First-principles data

YAgTe2O8 [I-4]; r2SCAN; average Bader volume per Ag atom: 16.3 Å³; average Bader volume per Y atom: 12.3 Å³; average Bader volume per Te atom: 10.6 Å³; average Bader volume per O atom: 13.5 Å³
Rh3InPbS2 [R-3m]; r2SCAN; average Bader volume per Rh atom: 16.7 Å³; average Bader volume per In atom: 18.2 Å³; average Bader volume per Pb atom: 21.0 Å³; average Bader volume per S atom: 19.7 Å³
Sr2GaTaO6 [C2/m]; r2SCAN; average Bader volume per Sr atom: 15.6 Å³; average Bader volume per Ga atom: 6.7 Å³; average Bader volume per Ta atom: 8.7 Å³; average Bader volume per O atom: 12.7 Å³
Zr3SiO [Cmcm]; r2SCAN; average Bader volume per Zr atom: 16.0 Å³; average Bader volume per Si atom: 23.6 Å³; average Bader volume per O atom: 11.0 Å³
SrGe2F6 [C2/m]; r2SCAN+rVV10; average Bader volume per Sr atom: 16.9 Å³; average Bader volume per Ge atom: 19.1 Å³; average Bader volume per F atom: 14.8 Å³
Pd6GaSn [P4/mmm]; r2SCAN; average Bader volume per Pd atom: 15.9 Å³; average Bader volume per Ga atom: 12.1 Å³; average Bader volume per Sn atom: 15.3 Å³
Ba4Au3Al [Pmm2]; r2SCAN; average Bader volume per Ba atom: 32.2 Å³; average Bader volume per Au atom: 39.4 Å³; average Bader volume per Al atom: 32.0 Å³
CaNbO3 [R3c]; r2SCAN; average Bader volume per Ca atom: 12.2 Å³; average Bader volume per Nb atom: 9.9 Å³; average Bader volume per O atom: 13.3 Å³
CsTlCdBr4 [P2_1/m]; r2SCAN+rVV10; average Bader volume per Cs atom: 39.9 Å³; average Bader volume per Tl atom: 32.0 Å³; average Bader volume per Cd atom: 19.6 Å³; average Bader volume per Br atom: 39.4 Å³
Rh5BeGa4 [P4/mmm]; r2SCAN; average Bader volume per Rh atom: 16.9 Å³; average Bader volume per Be atom: 2.6 Å³; average Bader volume per Ga atom: 10.5 Å³
C14H11CdClN4S [P-1]; r2SCAN+rVV10; average Bader volume per Cd atom: 15.7 Å³; average Bader volume per C atom: 10.3 Å³; average Bader volume per N atom: 14.7 Å³; average Bader volume per H atom: 6.4 Å³; average Bader volume per S atom: 29.5 Å³; average Bader volume per Cl atom: 32.3 Å³
Co2NiGa2 [Cmcm]; r2SCAN; average Bader volume per Co atom: 11.7 Å³; average Bader volume per Ni atom: 11.9 Å³; average Bader volume per Ga atom: 11.6 Å³